Calculated properties

compound & symmetry & case & method & remark & result \\
\hline
anatase TiO$_2$(001) hydroxylated to 4.7 terminal OH groups/nm² & - & surface Ti atom (bonded to 4 O, and to O of the adsorbate; 1.5 Å below the adsorbate-free surface's top heavy atom) beside the adsorbed product of the step OH* + MeOH → OMe* + H2O, coverage 0.78 per nm² & r²SCAN on r²SCAN+rVV10 geometries & the real surface's full reconstruction is left out; the product may have lower forms & initial-state Bader charge of Ti (no core hole) 2.27 e; Bader charge on Ti in the core-hole state, including the charge of the hole 2.07 e \\
a-Ga-Zn-O (cation ratio Ga:Zn = 1:1) & - & O atom (neighbours Ga at 1.89 Å (which has 4 O), Ga at 1.97 Å (4 O), Zn at 1.97 Å (4 O), Zn at 2.29 Å (4 O); 2.53 Å from the defect) at an O vacancy holding one H (charge +1; as H on metal; the missing O was bonded to 1 Ga and 3 Zn; nearest metals Zn at 1.7 Å, Zn at 2.0 Å, Ga at 2.1 Å, Zn at 2.9 Å and Ga at 3.4 Å) & LAK ΔSCF on r²SCAN geometries & not checked against measurements; a learned potential made the glass; without the cell's charged background, about 0.2 eV higher per unit of positive charge & ΔBE(O 1s) relative to the O mean in the defect-free film -0.10 eV \\
bilayer of a-ZrO$_2$ on top of a-SiO$_2$ & - & O atom (bonded to 3 Zr at 2.03 to 2.22 Å; 1.6 Å from the defect's centre; 1.9 Å into the amorphous ZrO2 from the interface) at an O vacancy (charge +2; 2.8 Å into the amorphous ZrO2 from the interface) in a stack & HSE06 & one small model of the interface; includes a wider rearrangement of the stack; atoms move off their sites & IAO atomic charge of oxygen in the electronic ground state -0.80 e \\
beta-Ga2O3 & C2/m & Be on Ga's site next to Fe on Ga's site, in its lowest form at each charge & r2SCAN & not checked against measurements & ΔV$_{rel}$ (q = +1, E$_F$ = E$_V$) -8.9 Å3; ΔV$_{rel}$ (q = +1, E$_F$ = E$_C$) -1.7 Å3 \\
AlN (aluminium nitride) & - & antimony atom occupying a nitrogen lattice site, charge +1, spin 1/2, about C3v symmetry, nucleus: Al with 3 N at 1.86 to 1.87 Å and 1 Sb at 2.39 Å, 2.39 Å from the atom with the most spin, mean of 3 alike & r²SCAN on HSE06 geometries & the isotropic part lacks core polarization & isotropic component of the aluminum-27 hyperfine interaction -8.36 MHz; b(²⁷Al) = (A$_∥$ − A$_{iso}$)/2 1.67 MHz \\
amorphous InGaZnO$_4$ (a-InGaZnO$_4$) & - & O atom (bonded to 1 In, 2 Ga and 1 Zn; to 2 Ga and 1 Zn without the defect; 2.47 Å from the defect) at an O vacancy with one H 2.2 Å away (charge -1; as H on metal; the missing O was bonded to 1 Ga and 2 Zn; the metals nearest to the vacant site are Zn at 1.6 Å, Ga at 1.7 Å, Zn at 1.7 Å, Zn at 2.7 Å and Zn at 3.3 Å) & LAK on r²SCAN geometries & such values missed their lab check; a learned potential made the glass; it may ionize in a larger cell; metals trap two of the electrons, and in HSE06 such forms are almost never as stable as charge +1 & C_Q (e²qQ/h) of ¹⁷O 4.21 MHz \\
Co (cobalt metal) & P6$_3$/mmc & vacancy-trapped helium, ferromagnetic, vacancies in equilibrium, under 1 bar of He, if no compound forms & RPBE & not checked against measurements & log10 of the helium solubility (atoms per host atom) at 100 °C -60.7; log10 of the helium solubility (atoms per host atom) at 400 °C -36.3; log10 of the helium solubility (atoms per host atom) at 800 °C -24.9 \\
tetragonal (P42/nmc) HfO$_2$ co-doped with 3.12 at.% Y and 3.12 at.% P (cation basis) & - & stress-free, one quasi-random Hf30YPO64 cell & r²SCAN+rVV10 & the tetragonal cell is distorted, and is tetragonal only on average & ρ 10.171 g/cm3 \\
W (wolfram) & Im-3m & self-supporting film (orientation (110), thickness 1.12 nm), 5 atomic layers, with 7 O atoms/nm² adsorbed in an ordered layer on the top face, 300 K, current along [001] & r2SCAN & not checked against measurements & Sharvin conductance per unit width 11.0 G₀/nm; ballistic conductance normalised to cross-sectional area 0.760 ×10¹⁵ S/m²; (G$_{bal}$/A)/(G$_{bal}$/A)_bulk 0.869; electrical conductivity normalized to the bulk value for the same constant relaxation time 0.599; ballistic conductance normalized to the clean-film value in the same crystallographic direction 0.624 \\
gaseous MnBr(CO)3 & - & name: bromotricarbonylmanganese & binary-encounter-Bethe (BEB) theory on Hartree-Fock orbitals with an ωB97M-V threshold & not checked against measurements; its ionization threshold is unsure & σ$_{ion}$ (total, electron impact, 10 eV) 0.100 Å²; σ$_{ion}$ (total, electron impact, 12 eV) 0.792 Å²; σ$_{ion}$ (total, electron impact, 15 eV) 2.14 Å²; σ$_{ion}$ (total, electron impact, 20 eV) 4.32 Å² \\
reaction Ru(C6H6)(tmm)* → Ru(tmm)* + C6H6* on Ru(0001) precovered with 10.1 O per nm² & - & 1.59 nm² cell, tmm: trimethylenemethane & RPBE//rev-vdW-DF2 & the path may rise further; only an estimate, as no saddle converged; the reactant is unbound in this method, so this means little & forward activation barrier from the adsorbed reactant 0.46 eV \\
reaction ZrCpCl3* → Zr(cyclo[CCHCHCHCH])Cl3* + H* on Si-terminated ZrSi2(021) (axes c < a < b) & - & - & rev-vdW-DF2 & the barrier may be too low, as DFT didn't follow the whole path & d$_{TS}$(C-H), breaking bond 1.58 Å; absolute value of the transition-state imaginary frequency, frozen slab 490 cm⁻¹; Bader charge on the adsorbate in the transition state (net) -0.97 e; change in forward activation energy on including zero-point energy -0.18 eV \\
rock salt AlN with Mg on 8.33% of the cation sites and Ge on 8.33% of the cation sites & - & stress-free, one quasi-random Al40Mg4Ge4N48 cell & r2SCAN & not checked against measurements & a-axis lattice parameter 4.071 Å \\
clean Ge(001)-2x1 & - & reaction PH2C(CH3)3(g) → PHC(CH3)3* + H* (dissociative adsorption) at the two atoms of one dimer (bare Ge and bare Ge), 2.56 nm² cell & r²SCAN+rVV10 & - & P-Ge internuclear distance across the new bond in the optimized product structure 2.33 Å; H-Ge internuclear distance across the new bond in the optimized product structure 1.54 Å \\
V_O–2H complex near the interface of SiO$_2$ on the polar Al$_{0.25}$Ga$_{0.75}$N faces & - & 1.0 Å into the amorphous SiO2 from interface 1, the metal face, (0001), of Al0.25Ga0.75N against SiO2 & TASK & one site in one model; a metastable level in HSE06; the same calculation in HSE06 missed its lab check & thermodynamic charge-state transition energy (+2/+1) from the valence band top of Al$_{0.25}$Ga$_{0.75}$N 2.93 eV; thermodynamic charge-state transition energy (+1/0) from the valence band top of Al$_{0.25}$Ga$_{0.75}$N 0.35 eV \\
alpha-aluminum(III) oxide & R-3c & platinum atom occupying an aluminum lattice site, charge +2, spin 1/2, about C1 symmetry, nucleus: O with 3 Al at 1.92 to 2.11 Å and 1 Pt at 1.95 Å, 1.95 Å from the atom with the most spin & PBEsol on HSE06 geometries & - & ¹⁷O hyperfine coupling (A$_{xx}$ + A$_{yy}$ + A$_{zz}$)/3 -1.30 MHz; anisotropic part b of the ¹⁷O hyperfine interaction (A∥ = a$_{iso}$ + 2b) -8.53 MHz; ¹⁷O NQCC -5.37 MHz; integrated spin magnetization in the atom's Voronoi volume 0.048 electrons \\
amorphous phase of In-Ga-Zn-O with 2:1:1 cation stoichiometry & - & O atom (bonded to 2 In, 1 Ga and 1 Zn; 3.75 Å from the defect) at an O vacancy (charge 0; the missing O was bonded to 2 In, 1 Ga and 1 Zn; nearest metals Ga at 2.2 Å, Zn at 2.2 Å, In at 2.3 Å, In at 2.6 Å and In at 3.0 Å) & r2SCAN & not checked against measurements; a learned potential made the glass; includes a lasting rearrangement of the glass; with the core hole its sign may differ & initial-state O 1s core-level binding energy shift relative to the O average in the defect-free film -0.04 eV; initial-state O 1s core-level shift (CLS) from the same atom's binding energy in the pristine structure -0.04 eV \\
cubic Sc2O3 & Ia-3 & In on Sc's site next to a vacancy of Sc, in the lowest form on its migration path & HSE06 & a rival form or path lies close; not checked against measurements & ΔV$_{rel}$ (q = -3, E$_F$ = E$_V$) 13.7 Å3; ΔV$_{rel}$ (q = -3, E$_F$ = E$_C$) 9.8 Å3 \\
gas-phase oxidative addition TaHCp2 + HF → TaH2Cp2F & - & - & transition-state theory with Eckart tunneling on ωB97M-V//ωB97X-D3(BJ) & this method missed its lab check on rates; needs a change of spin, so may be far slower; overstated, as the saddle lies below the reactants; may be far slower at low pressure; a path in another spin may be far faster; strong spin-orbit coupling is left out & decadic logarithm of the fraction of reactive collisions for the singlet pathway in the infinite-pressure limit at 100 °C -3.1; decadic logarithm of the fraction of reactive collisions for the singlet pathway in the infinite-pressure limit at 200 °C -3.4; decadic logarithm of the fraction of reactive collisions for the singlet pathway in the infinite-pressure limit at 300 °C -3.6; decadic logarithm of the fraction of reactive collisions for the singlet pathway in the infinite-pressure limit at 400 °C -3.7 \\
bare Nb(110) substrate & - & ordered monolayer of the carboxylic acid C19H38O2 (R-COOH → RCOO* + ½ H2, R = octadecyl), 5.21 molecules per nm², 2 per cell & BEEF-vdW on rev-vdW-DF2 geometries & not checked against measurements; a carboxylate has bent over, and binds through its carbon too & energy of reaction per attached molecule starting from the unfunctionalised substrate and the gas (negative if downhill) -3.27 eV \\
S* on Si-terminated Mo$_3$Si(110) & - & 1.5 S atoms/nm², most stable site & rev-vdW-DF2 & - & frozen-host frequency of the lowest-lying of the three vibrational modes of the sulfur atom 185 cm⁻¹; S vib. freq. (fixed host, 2nd highest of 3 modes) 206 cm⁻¹; highest of the three vibrational frequencies of S (host atoms fixed) 349 cm⁻¹ \\
one Si atom on free-standing graphene with a four-atom hole (one C and its three neighbours) & - & where it lands & RPBE-D3(0) on r²SCAN+rVV10 geometries & bonds of the sheet break open; the spin state depends on the k-mesh & total magnetic moment μ$_{tot}$ (spin contribution) 0.86 Bohr magnetons \\
aqueous-phase reaction Si(SiH$_3$)(SnH$_3$)(OH)-SiH$_3$ + HF$_2$⁻ (Si–Si cleavage, SiGeSn cluster model) & - & 3 further explicit waters, etchant at 1 mol/L, associative path & B3LYP-D4/C-PCM & this method missed its lab check & increase in Gibbs energy at 25 °C across the pair of points setting the barrier in ωB97M-V 85.7 kJ/mol \\
diamond(111) surface whose top C atoms each carry one H & - & ordered monolayer of the alkyne C12H5F17 (C-H* + R-C≡CH → C-CH=CHR*, R = 1H,1H,2H,2H-perfluorodecyl), 3.04 molecules per nm², 1 per cell & BEEF-vdW on rev-vdW-DF2 geometries & this kind of calculation missed its lab check; such changes were mostly too negative & work function shift ΔΦ on coating (vacuum-level step, excluding band bending) 0.55 eV \\
GaAs & F-43m & Cd on Ga's site at the As core of the 30° Shockley partial, Burgers vector 1/6⟨112⟩, line along ⟨110⟩, glide plane (111), core structure: glide set, with its core atoms paired along the line, one defect per 16.0 Å of line & r2SCAN & - & nearest-neighbor distance of Cd in bulk, q = -1 2.58 Å; Löwdin charge of Cd in the bulk, charge state -1 1.29 e \\
Si dangling bond with two Si and one O back bonds near the Si(001)/HfSiO$_4$ interface & - & 0.7 Å into the Si from interface 1, the upper (001) face of Si against HfSiO4, total charge 0, reaction: among the atoms of Si• + HCl, a step that breaks O-Hf and O-H and forms Si-H and Si-Cl & RPBE + transition-state theory with a kT/h prefactor & one path at one site in one model; a more direct path may be much lower; not checked against measurements & log10(k$_{reverse}$ [s⁻¹]) at 125 °C, incl. ZPE -0.1; log10(k$_{reverse}$ [s⁻¹]) at 400 °C, incl. ZPE 5.4 \\
bixbyite diindium trioxide & Ia-3 & phosphorus atom occupying an oxygen lattice site, charge +5, P relaxed off the site, like an interstitial beside a vacancy & HSE06 (partly with r²SCAN force constants) + T-matrix & not checked against measurements; the defect's scattering is probably a little low; a charged defect's resonance can depend on the cell's size; rough, as an atom is too loosely held to be harmonic & lowest resonant phonon-scattering frequency, sharp or broad, from the scattering phase shifts 1.1 THz \\
organosilicate glass (SiCOH) with CH3/Si = 1 (Si$_{22}$C$_{22}$O$_{33}$H$_{66}$ model) & - & reaction Si-CH3 + H2S → Si-SH + CH4 of one molecule with one Si-CH3 bond, at one 1.85 Å bond picked for a low product, with the attacked Si bonded to 2 O and 2 C, and the leaving C to 3 H and 1 Si at angles of 111°, 111° and 112° to the bond & r²SCAN+rVV10 & the glass is a bond-switching model & ZPE correction to the energy of the reactant complex (relative to the isolated molecule and pristine glass) 0.08 eV; ZPE correction to the barrier measured from the separated reactants (free gas and empty glass) 0.00 eV; change in zero-point energy on reaction, from the free gas and the empty glass to the reacted glass and the free by-product 0.08 eV \\
hydroxylated α-cristobalite SiO$_2$(101) with 4.9 single silanols per nm² & - & reaction O-Co(C5H5)* + MeOH → O-Co(OMe)* + CpH (co-reactant's ligand exchange; following O-H* + CoCp2 → O-Co(C5H5)* + CpH; the grafted Co is bonded to one O and one OH of the surface), 1.63 nm² cell & transition-state theory on rev-vdW-DF2//r²SCAN+rVV10 & r2SCAN+rVV10 missed its lab check on barriers; a spin crossing wasn't calculated; its electronic state is in doubt; the products lie above the transition state; the reference surface isn't in its lowest form; the reference surface relaxed to a lower form & log10 of the rate constant in s⁻¹ from the adsorbed state at 100 °C -6.8; log10 of the rate constant in s⁻¹ from the adsorbed state at 200 °C -2.7; log10 of the rate constant in s⁻¹ from the adsorbed state at 300 °C 0.0; log10 of the rate constant in s⁻¹ from the adsorbed state at 400 °C 2.0 \\
monoclinic HfO$_2$(001) film on an amorphous SiO$_2$ substrate & - & Si atom (bonded to 1 F at 1.57 Å and 3 O at 1.61 to 1.67 Å; bonded to the added F; 1.4 Å into the amorphous SiO2 from the interface) at an O vacancy with added 2 F (charge 0; 0.1 Å into the amorphous SiO2 from the interface) in a stack & HSE06 ΔSCF & atoms' shifts narrowly missed their lab check; one small model of the interface; atoms move off their sites; the frozen core made Si's shifts 12% too large in test molecules & Si 2p core-level shift relative to the same atom in the defect-free structure 0.82 eV \\
gas-phase insertion WH2Cp2 + SiHCl → WH(SiH2Cl)Cp2 & - & - & transition-state theory with Eckart tunneling on ωB97M-V//ωB97X-D3(BJ) & this method missed its lab check on rates; overstated, as the saddle lies below the reactants; may be far slower at low pressure & base-10 logarithm of the high-pressure-limit probability of reaction per collision at 100 °C -3.1; base-10 logarithm of the high-pressure-limit probability of reaction per collision at 200 °C -3.6; base-10 logarithm of the high-pressure-limit probability of reaction per collision at 300 °C -3.9; base-10 logarithm of the high-pressure-limit probability of reaction per collision at 400 °C -4.1 \\
SiBr$_3$I_ads → SiBr$_3$_ads + I_ads on silicon-terminated Mo$_5$Si$_3$(110) & - & - & RPBE//rev-vdW-DF2 & DFT didn't follow the whole path; the reactant is unbound in this method, so this means little & forward activation barrier from the adsorbed reactant 0.19 eV \\